α-quartz GeO2 [P3121], interstitial H, charge 0, spin 1/2, about C1 symmetry, nucleus: Ge with 3 O at 1.78 to 1.82 Å, with the most spin
functional: DD-PBE0 on HSE06 geometries
remark: this charge is never the stable one; the isotropic part lacks core polarization
a$_{iso}$(⁷³Ge): -846 MHz
anisotropic ⁷³Ge hyperfine coupling constant b (A∥ = a + 2b): -17.3 MHz

zinc-blende SiGe [F$\bar{4}$3m], P$_{Ge}$–V$_{Si}$ complex, an ordered alloy, charge -1, spin 1, about C3v symmetry, nucleus: Ge with 4 Si at 2.40 to 2.41 Å, 4.09 Å from the atom with the most spin, mean of 3 alike
functional: r2SCAN on HSE06 geometries
remark: the ground state is unsure; the isotropic part lacks core polarization
a$_{iso}$(⁷³Ge): -4.37 MHz
anisotropic ⁷³Ge hyperfine coupling constant b (A∥ = a + 2b): -0.78 MHz